First-principles data

Compound & Case & Theory & Remark & Result \\
\hline
fluorinated ZnO(10$\bar{1}$0) (wurtzite) with F at 11.9 per nm² & surface Zn atom (bonded to 2 O and F, and to Cl of the adsorbate; 1.2 Å below the adsorbate-free surface's top heavy atom) beside reacted SiMe3Cl (split into C3H9Si (on F) and Cl (on Zn)), surface coverage 0.75 nm⁻² & HSE06 ΔSCF on r2SCAN+rVV10 geometries & its lab check passed, but had no case like this; the surface is metastable, as it has a lower form; its calibration, in a metal, may not carry over; other products may be lower & binding energy E$_b$ of the zinc 2p3/2 level with respect to the vacuum level of the surface without adsorbates (calibrated to one measured line) 1028.37 eV \\
bare zinc-blende ZnS(110) & surface Zn atom (bonded to 3 S, and to N of the adsorbate; 0.2 Å below the adsorbate-free surface's top heavy atom) beside intact adsorbed aniline, surface coverage 0.82 nm⁻² & r2SCAN ΔSCF on r2SCAN+rVV10 geometries & its lab check passed, but had no case like this; its calibration, in a metal, may not carry over & binding energy E$_b$ of the zinc 2p3/2 level with respect to the vacuum level of the surface without adsorbates (calibrated to one measured line) 1027.12 eV \\
hydroxylated m-ZrO$_2$($\bar{1}$11) termination (per nm²: 2.3 terminal OH, 2.3 μ-OH, 2.3 H$_2$O) & Zn atom (in C2H5Zn; bonded to C, and to 3 O of the surface) of the adsorbed product of the step O-H* + ZnEt2 → O-ZnEt* + C2H6, surface coverage 0.75 nm⁻² & PBEsol ΔSCF on r2SCAN+rVV10 geometries & its lab check passed, but had no case like this; its calibration, in a metal, may not carry over; the product may have lower forms & binding energy E$_b$ of the zinc 2p3/2 level with respect to the vacuum level of the surface without adsorbates (calibrated to one measured line) 1026.07 eV \\
bare NiSi(010), in the setting Pnma, whose b is the shortest axis & Zn atom (bonded to 2 C, and to 2 Ni and Si of the surface) of intact adsorbed ZnEt2, coverage 0.44 per nm² & RPBE ΔSCF on r2SCAN+rVV10 geometries & its lab check passed, but had no case like this; the thin slab distorts; the surface is metastable, as it has a lower form; its calibration, in a metal, may not carry over; at best metastable, as a reacted form is lower & Zn 2p3/2 core-level binding energy (CLBE, Fermi-level reference, aligned to one measured peak) 1021.39 eV \\